Task: estimate the DFT (r2SCAN) result for a free-standing 0.24 nm thick (111) film of Au (space group Fm-3m) (1 atomic layer) (remark: not checked against measurements).
Answer: excess energy over the bulk crystal (0 K) 0.612 eV/atom and excess energy per nominal surface area (0 K) 0.66 J/m²

Q: What does DFT (r2SCAN) give for a free-standing 1.19 nm thick (101) film of MoSi2 (space group I4/mmm) (12 atomic layers, both faces Si-terminated and cut 0.99 Å above the next Mo layer) (remark: not checked against measurements)?
A: The excess energy over the bulk crystal (0 K) is 0.330 eV/atom and the excess energy per nominal surface area (0 K) is 2.35 J/m².

Q: What does PBEsol on rescaled r2SCAN geometries give for a freestanding 0.5 nm thick membrane with (010) surface orientation, made of nickel monosilicide (space group Pnma, no. 62) (3 monolayers) (remark: not checked against measurements)?
A: The excess energy over the bulk crystal (0 K) is 0.619 eV/atom and the excess energy per nominal surface area (0 K) is 2.10 J/m².

Task: estimate the DFT (r2SCAN) result for a freestanding 1.88 nm thick membrane with (10-10) surface orientation, made of ruthenium (space group P63/mmc, no. 194) (slab of 16 atomic layers cleaved to leave Ru 0.78 Å above the underlying plane on each face) (remark: not checked against measurements; magnetic here, unlike the bulk, perhaps spuriously).
Answer: excess energy over the bulk crystal (0 K) 0.286 eV/atom and excess energy per nominal surface area (0 K) 3.17 J/m²

Q: What does PBEsol on rescaled r2SCAN geometries give for a free-standing 1.88 nm thick (0001) film of TaN (space group P-6m2) (13 atomic layers, both faces Ta-terminated) (remark: not checked against measurements)?
A: The excess energy over the bulk crystal (0 K, surplus atoms referred to Ta metal) is 0.242 eV/atom and the excess energy per nominal surface area (0 K, surplus atoms referred to Ta metal) is 3.41 J/m².

Task: estimate the RPBE on rescaled r2SCAN geometries result for a free-standing 1.58 nm diameter [100] nanowire of PtAl (space group P213) (66 atoms per repeat, as Al33Pt33) (remark: not checked against measurements).
Answer: excess energy over the bulk crystal (0 K) 0.348 eV/atom and excess energy per nominal surface area (0 K) 1.48 J/m²

Q: What does RPBE on rescaled r2SCAN geometries give for a freestanding 1.02 nm thick membrane with (001) surface orientation, made of titanium aluminide (space group P4/mmm, no. 123) (5 atomic monolayers, Al termination top and bottom, 4-atom cell indexing) (remark: not checked against measurements)?
A: The excess energy over the bulk crystal (0 K, surplus atoms referred to Al metal) is 0.237 eV/atom and the excess energy per nominal surface area (0 K, surplus atoms referred to Al metal) is 1.17 J/m².

Q: What does PBEsol on rescaled r2SCAN geometries give for a freestanding 0.24 nm thick membrane with (111) surface orientation, made of scandium trialuminide (space group Pm-3m, no. 221) (1 ML thick) (remark: not checked against measurements)?
A: The excess energy over the bulk crystal (0 K) is 1.188 eV/atom and the excess energy per nominal surface area (0 K) is 1.32 J/m².

Q: What does DFT (r2SCAN) give for a freestanding 3.08 nm thick membrane with (10-10) surface orientation, made of molybdenum phosphide (space group P-6m2, no. 187) (asymmetric slab of 22 atomic layers, P-terminated top surface) (remark: not checked against measurements)?
A: The excess energy over the bulk crystal (0 K) is 0.133 eV/atom and the excess energy per nominal surface area (0 K) is 2.28 J/m².

Q: What does RPBE on rescaled r2SCAN geometries give for a freestanding 0.51 nm thick membrane with (111) surface orientation, made of cobalt monosilicide (space group P213, no. 198) (asymmetric slab of 8 atomic layers, Co-terminated top surface cut 0.71 Å above the next Si layer) (remark: not checked against measurements)?
A: The excess energy over the bulk crystal (0 K) is 0.540 eV/atom and the excess energy per nominal surface area (0 K) is 2.01 J/m².

Q: What does DFT (r2SCAN) give for a freestanding 0.68 nm thick membrane with (110) surface orientation, made of tungsten disilicide (space group I4/mmm, no. 139) (3 monolayers) (remark: not checked against measurements)?
A: The excess energy over the bulk crystal (0 K) is 0.594 eV/atom and the excess energy per nominal surface area (0 K) is 2.41 J/m².

Task: estimate the DFT (r2SCAN) result for a freestanding 1.47-nm-diameter nanowire oriented along the [100] direction of IrAl (space group Pm-3m, no. 221) (Al19Ir19 per period, 38 atoms in total) (remark: not checked against measurements).
Answer: excess energy over the bulk crystal (0 K) 0.588 eV/atom and excess energy per nominal surface area (0 K) 2.59 J/m²

Q: What does PBEsol on rescaled r2SCAN geometries give for a freestanding 0.45-nm-diameter nanowire oriented along the [110] direction of niobium (space group Im-3m, no. 229) (4 atoms in one repeat length) (remark: not checked against measurements; run without spin, though it may be magnetic)?
A: The excess energy over the bulk crystal (0 K) is 2.740 eV/atom and the excess energy per nominal surface area (0 K) is 2.73 J/m².

Q: What does RPBE on rescaled r2SCAN geometries give for a freestanding 2.95 nm thick membrane with (110) surface orientation, made of ruthenium aluminide (space group Pm-3m, no. 221) (14 monolayers) (remark: not checked against measurements)?
A: The excess energy over the bulk crystal (0 K) is 0.119 eV/atom and the excess energy per nominal surface area (0 K) is 2.07 J/m².

Q: What does PBEsol on rescaled r2SCAN geometries give for a free-standing 0.87 nm diameter [10-10] nanowire of Os (space group P63/mmc) (20 atoms per repeat) (remark: not checked against measurements)?
A: The excess energy over the bulk crystal (0 K) is 1.731 eV/atom and the excess energy per nominal surface area (0 K) is 4.31 J/m².

Task: estimate the RPBE on rescaled PBEsol geometries result for a freestanding 3.02 nm thick membrane with (111) surface orientation, made of cobalt aluminide (space group Pm-3m, no. 221) (37-atomic-layer slab with two Al-terminated surfaces) (remark: not checked against measurements).
Answer: excess energy over the bulk crystal (0 K, surplus atoms referred to Al metal) 0.079 eV/atom and excess energy per nominal surface area (0 K, surplus atoms referred to Al metal) 1.64 J/m²

Q: What does DFT (r2SCAN) give for a freestanding 1.09-nm-diameter nanowire oriented along the [110] direction of tantalum (space group Im-3m, no. 229) (24 atoms in one repeat length) (remark: not checked against measurements; magnetic here, unlike the bulk, perhaps spuriously)?
A: The excess energy over the bulk crystal (0 K) is 1.194 eV/atom and the excess energy per nominal surface area (0 K) is 2.87 J/m².

Q: What does RPBE on rescaled r2SCAN geometries give for a freestanding 0.57-nm-diameter nanowire oriented along the [111] direction of iridium (space group Fm-3m, no. 225) (12 atoms in one repeat length) (remark: not checked against measurements)?
A: The excess energy over the bulk crystal (0 K) is 1.731 eV/atom and the excess energy per nominal surface area (0 K) is 2.73 J/m².

Task: estimate the DFT (r2SCAN) result for a free-standing 0.45 nm diameter [010] nanowire of TiSi (space group Pnma) (4 atoms per repeat, as Ti2Si2) (remark: not checked against measurements; magnetic here, unlike the bulk, perhaps spuriously).
Answer: excess energy over the bulk crystal (0 K) 1.966 eV/atom and excess energy per nominal surface area (0 K) 2.43 J/m²

Q: What does DFT (r2SCAN) give for a freestanding 1.24 nm thick membrane with (010) surface orientation, made of titanium disilicide (space group Fddd, no. 70) (a < b < c setting, 18 atomic planes, Si-terminated top and bottom, as-cut spacing of 0.72 Å to the next Ti plane) (remark: not checked against measurements)?
A: The excess energy over the bulk crystal (0 K) is 0.269 eV/atom and the excess energy per nominal surface area (0 K) is 1.90 J/m².

Q: What does RPBE on rescaled PBEsol geometries give for a freestanding 2.94 nm thick membrane with (100) surface orientation, made of platinum (space group Fm-3m, no. 225) (15 monolayers) (remark: not checked against measurements)?
A: The excess energy over the bulk crystal (0 K) is 0.107 eV/atom and the excess energy per nominal surface area (0 K) is 1.61 J/m².

Q: What does DFT (r2SCAN) give for a freestanding 1.14 nm thick membrane with (100) surface orientation, made of rhodium (space group Fm-3m, no. 225) (6 monolayers) (remark: not checked against measurements)?
A: The excess energy over the bulk crystal (0 K) is 0.391 eV/atom and the excess energy per nominal surface area (0 K) is 2.60 J/m².

Task: estimate the PBEsol on rescaled r2SCAN geometries result for a freestanding 1.37 nm thick membrane with (100) surface orientation, made of zirconium nitride (space group Fm-3m, no. 225) (6 monolayers) (remark: not checked against measurements).
Answer: excess energy over the bulk crystal (0 K) 0.170 eV/atom and excess energy per nominal surface area (0 K) 1.58 J/m²

Q: What does DFT (r2SCAN) give for a freestanding 1.03-nm-diameter nanowire oriented along the [110] direction of silver (space group Fm-3m, no. 225) (14 atoms in one repeat length) (remark: not checked against measurements)?
A: The excess energy over the bulk crystal (0 K) is 0.440 eV/atom and the excess energy per nominal surface area (0 K) is 1.05 J/m².